crystal & symmetry & system & functional & remark & result \\
\hline
TaPd & P4/nmm & r2SCAN structure & PBEsol + Boltzmann transport with a constant mean free path & the same calculation in r2SCAN missed its lab check; a component's sign depends on the scattering that is assumed; so anisotropic that a polycrystal's value can lie far from the mean & initial slope dρ_H/dB of the ordinary Hall resistivity for B ∥ a at 295 K (negative if electron-like) 0.073 ×10⁻¹⁰ m³/C; normal Hall coefficient at 295 K in a weak magnetic field parallel to c (negative for n-type conduction) -0.679 ×10⁻¹⁰ m³/C; ordinary Hall coefficient R$_{0}$ in the weak-field limit at 295 K, averaged over directions (negative for electron-like carriers) -0.177 ×10⁻¹⁰ m³/C \\
Lu$_{5}$Si$_{3}$C & No. 193 & after r2SCAN structural relaxation & LAK + Boltzmann transport with a constant relaxation time & the same calculation in r2SCAN missed its lab check on Hall coefficients for a constant mean free path; a component's sign depends on the scattering that is assumed; so anisotropic that a polycrystal's value can lie far from the mean & initial slope dρ_H/dB of the ordinary Hall resistivity for B ∥ a at 295 K (negative if electron-like) 13.6 ×10⁻¹⁰ m³/C; normal Hall coefficient at 295 K in a weak magnetic field parallel to c (negative for n-type conduction) 4.45 ×10⁻¹⁰ m³/C; ordinary Hall coefficient R$_{0}$ in the weak-field limit at 295 K, averaged over directions (negative for electron-like carriers) 10.6 ×10⁻¹⁰ m³/C \\
Mg3In & P63/mmc & r2SCAN structure & r2SCAN + Boltzmann transport with a constant mean free path & this method missed its lab check; the mean Hall coefficient's sign depends on the scattering that is assumed & initial slope dρ_H/dB of the ordinary Hall resistivity for B ∥ a at 295 K (negative if electron-like) -0.663 ×10⁻¹⁰ m³/C; normal Hall coefficient at 295 K in a weak magnetic field parallel to c (negative for n-type conduction) -2.15 ×10⁻¹⁰ m³/C; ordinary Hall coefficient R$_{0}$ in the weak-field limit at 295 K, averaged over directions (negative for electron-like carriers) -1.16 ×10⁻¹⁰ m³/C \\
La$_{2}$Te$_{5}$ & No. 63 & crystal structure from r2SCAN, cell edges a, c, b in order of increasing length & r2SCAN + Boltzmann transport with a constant mean free path & this method missed its lab check; without dispersion, so weakly bound layers or chains may lie too far apart; the mean Hall coefficient's sign depends on the scattering that is assumed; may not be converged; so anisotropic that a polycrystal's value can lie far from the mean; numerically unsure, as it hardly conducts in one direction & initial slope dρ_H/dB of the ordinary Hall resistivity for B ∥ a at 295 K (negative if electron-like) 27.4 ×10⁻¹⁰ m³/C; normal Hall coefficient at 295 K (low field along b, negative for n-type conduction) 0.036 ×10⁻¹⁰ m³/C; normal Hall coefficient at 295 K in a weak magnetic field parallel to c (negative for n-type conduction) 17.1 ×10⁻¹⁰ m³/C; ordinary Hall coefficient R$_{0}$ in the weak-field limit at 295 K, averaged over directions (negative for electron-like carriers) 14.8 ×10⁻¹⁰ m³/C \\
CuBi & No. 51 & relaxed using the r2SCAN functional, b the shortest axis and c the longest & r2SCAN + Boltzmann transport with a constant mean free path & this method missed its lab check; without dispersion, so weakly bound layers or chains may lie too far apart; the bands' parts of the mean Hall coefficient nearly cancel, so unequal scattering could change even its sign; so anisotropic that a polycrystal's value can lie far from the mean & initial slope dρ_H/dB of the ordinary Hall resistivity for B ∥ a at 295 K (negative if electron-like) 3.17 ×10⁻¹⁰ m³/C; normal Hall coefficient at 295 K (low field along b, negative for n-type conduction) -6.58 ×10⁻¹⁰ m³/C; normal Hall coefficient at 295 K in a weak magnetic field parallel to c (negative for n-type conduction) 1.13 ×10⁻¹⁰ m³/C; ordinary Hall coefficient R$_{0}$ in the weak-field limit at 295 K, averaged over directions (negative for electron-like carriers) -0.760 ×10⁻¹⁰ m³/C \\
L10 PdZn & - & - & r2SCAN + Boltzmann transport with electron-phonon scattering & this method missed its lab check on Hall coefficients for a constant mean free path; so anisotropic that a polycrystal's value can lie far from the mean & initial slope dρ_H/dB of the ordinary Hall resistivity for B ∥ a at 295 K (negative if electron-like) 0.145 ×10⁻¹⁰ m³/C; normal Hall coefficient at 295 K in a weak magnetic field parallel to c (negative for n-type conduction) 1.29 ×10⁻¹⁰ m³/C; ordinary Hall coefficient R$_{0}$ in the weak-field limit at 295 K, averaged over directions (negative for electron-like carriers) 0.527 ×10⁻¹⁰ m³/C; phonon-limited Hall mobility at 295 K from direction-averaged transport coefficients 14 cm²/(V s) \\
LaNiSb & No. 194 & after r2SCAN structural relaxation & r2SCAN + Boltzmann transport with a constant relaxation time & this method missed its lab check on Hall coefficients for a constant mean free path; the mean Hall coefficient's sign depends on the scattering that is assumed; so anisotropic that a polycrystal's value can lie far from the mean & initial slope dρ_H/dB of the ordinary Hall resistivity for B ∥ a at 295 K (negative if electron-like) 9.29 ×10⁻¹⁰ m³/C; normal Hall coefficient at 295 K in a weak magnetic field parallel to c (negative for n-type conduction) 17.8 ×10⁻¹⁰ m³/C; ordinary Hall coefficient R$_{0}$ in the weak-field limit at 295 K, averaged over directions (negative for electron-like carriers) 12.1 ×10⁻¹⁰ m³/C \\
LaHg$_{3}$ & No. 194 & after r2SCAN structural relaxation & LAK + Boltzmann transport with a constant mean free path & the same calculation in r2SCAN missed its lab check; the mean Hall coefficient's sign depends on the scattering that is assumed & initial slope dρ_H/dB of the ordinary Hall resistivity for B ∥ a at 295 K (negative if electron-like) 0.199 ×10⁻¹⁰ m³/C; normal Hall coefficient at 295 K in a weak magnetic field parallel to c (negative for n-type conduction) 1.17 ×10⁻¹⁰ m³/C; ordinary Hall coefficient R$_{0}$ in the weak-field limit at 295 K, averaged over directions (negative for electron-like carriers) 0.523 ×10⁻¹⁰ m³/C \\
PdTl$_{2}$ & No. 140 & after r2SCAN structural relaxation & r2SCAN with spin–orbit coupling + Boltzmann transport with a constant mean free path & the same calculation in r2SCAN missed its lab check; the mean Hall coefficient's sign depends on the scattering that is assumed & initial slope dρ_H/dB of the ordinary Hall resistivity for B ∥ a at 295 K (negative if electron-like) -1.52 ×10⁻¹⁰ m³/C; normal Hall coefficient at 295 K in a weak magnetic field parallel to c (negative for n-type conduction) -1.69 ×10⁻¹⁰ m³/C; ordinary Hall coefficient R$_{0}$ in the weak-field limit at 295 K, averaged over directions (negative for electron-like carriers) -1.57 ×10⁻¹⁰ m³/C \\
A15 V$_{3}$As & No. 223 & after r2SCAN structural relaxation & LAK + Boltzmann transport with a constant relaxation time & the same calculation in r2SCAN missed its lab check on Hall coefficients for a constant mean free path & initial slope dρ_H/dB of the ordinary Hall resistivity at 295 K (negative if electron-like) 7.99 ×10⁻¹⁰ m³/C \\
LaTe$_{3}$ & No. 63 & crystal structure from r2SCAN, cell edges a, c, b in order of increasing length & HSE06 + Boltzmann transport with a constant relaxation time & the same calculation in r2SCAN missed its lab check on Hall coefficients for a constant mean free path; without dispersion, so weakly bound layers or chains may lie too far apart; may not be converged; so anisotropic that a polycrystal's value can lie far from the mean; numerically unsure, as it hardly conducts in one direction & initial slope dρ_H/dB of the ordinary Hall resistivity for B ∥ a at 295 K (negative if electron-like) -17.4 ×10⁻¹⁰ m³/C; normal Hall coefficient at 295 K (low field along b, negative for n-type conduction) 0.535 ×10⁻¹⁰ m³/C; normal Hall coefficient at 295 K in a weak magnetic field parallel to c (negative for n-type conduction) -16.5 ×10⁻¹⁰ m³/C; ordinary Hall coefficient R$_{0}$ in the weak-field limit at 295 K, averaged over directions (negative for electron-like carriers) -11.1 ×10⁻¹⁰ m³/C \\
Mg3Pt2Al & Fd-3m & r2SCAN structure & LAK + Boltzmann transport with a constant mean free path & the same calculation in r2SCAN missed its lab check & initial slope dρ_H/dB of the ordinary Hall resistivity at 295 K (negative if electron-like) -1.10 ×10⁻¹⁰ m³/C \\
Zr$_{5}$CSb$_{3}$ & No. 193 & after r2SCAN structural relaxation & PBEsol + Boltzmann transport with a constant relaxation time & the same calculation in r2SCAN missed its lab check on Hall coefficients for a constant mean free path & initial slope dρ_H/dB of the ordinary Hall resistivity for B ∥ a at 295 K (negative if electron-like) 0.289 ×10⁻¹⁰ m³/C; normal Hall coefficient at 295 K in a weak magnetic field parallel to c (negative for n-type conduction) -11.1 ×10⁻¹⁰ m³/C; ordinary Hall coefficient R$_{0}$ in the weak-field limit at 295 K, averaged over directions (negative for electron-like carriers) -3.49 ×10⁻¹⁰ m³/C \\
Mg$_{5}$Tl$_{2}$ & No. 72 & r²SCAN geometry, c < a < b setting & LAK + Boltzmann transport with a constant mean free path & the same calculation in r2SCAN missed its lab check & initial slope dρ_H/dB of the ordinary Hall resistivity for B ∥ a at 295 K (negative if electron-like) -1.78 ×10⁻¹⁰ m³/C; normal Hall coefficient at 295 K (low field along b, negative for n-type conduction) -0.626 ×10⁻¹⁰ m³/C; normal Hall coefficient at 295 K in a weak magnetic field parallel to c (negative for n-type conduction) 1.90 ×10⁻¹⁰ m³/C; ordinary Hall coefficient R$_{0}$ in the weak-field limit at 295 K, averaged over directions (negative for electron-like carriers) -0.169 ×10⁻¹⁰ m³/C \\
PdBe$_{12}$ & No. 139 & after r2SCAN structural relaxation & HSE06 + Boltzmann transport with a constant mean free path & the same calculation in r2SCAN missed its lab check; a component's sign depends on the scattering that is assumed & initial slope dρ_H/dB of the ordinary Hall resistivity for B ∥ a at 295 K (negative if electron-like) 4.10 ×10⁻¹⁰ m³/C; normal Hall coefficient at 295 K in a weak magnetic field parallel to c (negative for n-type conduction) 3.34 ×10⁻¹⁰ m³/C; ordinary Hall coefficient R$_{0}$ in the weak-field limit at 295 K, averaged over directions (negative for electron-like carriers) 3.84 ×10⁻¹⁰ m³/C \\
triclinic IrTe2 & P-1 & r2SCAN structure, axes a < b < c & PBEsol + Boltzmann transport with a constant mean free path & the same calculation in r2SCAN missed its lab check; without dispersion, so weakly bound layers or chains may lie too far apart; the mean Hall coefficient's sign depends on the scattering that is assumed; so anisotropic that a polycrystal's value can lie far from the mean & ordinary Hall coefficient R$_{0}$ in the weak-field limit at 295 K, averaged over directions (negative for electron-like carriers) 3.39 ×10⁻¹⁰ m³/C \\
KNi2In9 & P6/mmm & r2SCAN structure & r2SCAN with spin–orbit coupling + Boltzmann transport with a constant mean free path & the same calculation in r2SCAN missed its lab check; a component's sign depends on the scattering that is assumed & initial slope dρ_H/dB of the ordinary Hall resistivity for B ∥ a at 295 K (negative if electron-like) 1.32 ×10⁻¹⁰ m³/C; normal Hall coefficient at 295 K in a weak magnetic field parallel to c (negative for n-type conduction) -0.906 ×10⁻¹⁰ m³/C; ordinary Hall coefficient R$_{0}$ in the weak-field limit at 295 K, averaged over directions (negative for electron-like carriers) 0.577 ×10⁻¹⁰ m³/C \\
LiRhIn2 & Fm-3m & - & PBEsol + Boltzmann transport with electron-phonon scattering & the same calculation in r2SCAN missed its lab check on Hall coefficients for a constant mean free path & initial slope dρ_H/dB of the ordinary Hall resistivity at 295 K (negative if electron-like) 1.07 ×10⁻¹⁰ m³/C; phonon-limited Hall mobility μ$_{H}$ at 295 K 13 cm²/(V s) \\
AlB2-type HfB$_{2}$ & No. 191 & after r2SCAN structural relaxation & r2SCAN with spin–orbit coupling + Boltzmann transport with a constant mean free path & the same calculation in r2SCAN missed its lab check & initial slope dρ_H/dB of the ordinary Hall resistivity for B ∥ a at 295 K (negative if electron-like) -18.4 ×10⁻¹⁰ m³/C; normal Hall coefficient at 295 K in a weak magnetic field parallel to c (negative for n-type conduction) -10.8 ×10⁻¹⁰ m³/C; ordinary Hall coefficient R$_{0}$ in the weak-field limit at 295 K, averaged over directions (negative for electron-like carriers) -15.9 ×10⁻¹⁰ m³/C \\
Na & Im-3m & - & r2SCAN + Boltzmann transport with electron-phonon scattering & this method missed its lab check on Hall coefficients for a constant mean free path & initial slope dρ_H/dB of the ordinary Hall resistivity at 295 K (negative if electron-like) -2.34 ×10⁻¹⁰ m³/C; phonon-limited Hall mobility μ$_{H}$ at 295 K 79 cm²/(V s) \\
ThCr2Si2-type SrCo$_{2}$Si$_{2}$ & No. 139 & after r2SCAN structural relaxation & LAK + Boltzmann transport with a constant mean free path & the same calculation in r2SCAN missed its lab check; the mean Hall coefficient's sign depends on the scattering that is assumed & initial slope dρ_H/dB of the ordinary Hall resistivity for B ∥ a at 295 K (negative if electron-like) 3.68 ×10⁻¹⁰ m³/C; normal Hall coefficient at 295 K in a weak magnetic field parallel to c (negative for n-type conduction) -4.86 ×10⁻¹⁰ m³/C; ordinary Hall coefficient R$_{0}$ in the weak-field limit at 295 K, averaged over directions (negative for electron-like carriers) 0.835 ×10⁻¹⁰ m³/C \\
half-Heusler MgNiBi & No. 216 & after r2SCAN structural relaxation & PBEsol + Boltzmann transport with a constant mean free path & the same calculation in r2SCAN missed its lab check & initial slope dρ_H/dB of the ordinary Hall resistivity at 295 K (negative if electron-like) 2.00 ×10⁻¹⁰ m³/C \\
LuMo6S8 & R-3 & r2SCAN structure & HSE06 + Boltzmann transport with a constant mean free path & the same calculation in r2SCAN missed its lab check; so anisotropic that a polycrystal's value can lie far from the mean & initial slope dρ_H/dB of the ordinary Hall resistivity for B ∥ a at 295 K (negative if electron-like) 12.8 ×10⁻¹⁰ m³/C; normal Hall coefficient at 295 K in a weak magnetic field parallel to c (negative for n-type conduction) 21.6 ×10⁻¹⁰ m³/C; ordinary Hall coefficient R$_{0}$ in the weak-field limit at 295 K, averaged over directions (negative for electron-like carriers) 15.7 ×10⁻¹⁰ m³/C \\
NbPS & No. 71 & r2SCAN-optimized geometry with lattice parameters a < b < c & r2SCAN + Boltzmann transport with a constant mean free path & this method missed its lab check; so anisotropic that a polycrystal's value can lie far from the mean & initial slope dρ_H/dB of the ordinary Hall resistivity for B ∥ a at 295 K (negative if electron-like) 1.74 ×10⁻¹⁰ m³/C; normal Hall coefficient at 295 K (low field along b, negative for n-type conduction) -13.7 ×10⁻¹⁰ m³/C; normal Hall coefficient at 295 K in a weak magnetic field parallel to c (negative for n-type conduction) -2.25 ×10⁻¹⁰ m³/C; ordinary Hall coefficient R$_{0}$ in the weak-field limit at 295 K, averaged over directions (negative for electron-like carriers) -4.75 ×10⁻¹⁰ m³/C \\